First-principles data

Q: What does DFT-PBEsol give for intermetallic FeCoPtRh (space group Pmmm)?
A: The calculated band gap E$_g$ is 0.00 eV.

Task: estimate the GW (G₀W₀@PBEsol) result for InP (indium phosphide).
Answer: calculated band gap E$_g$ 1.17 eV
As measured, it has a band gap of 1.34 eV (zinc blende, 300 K).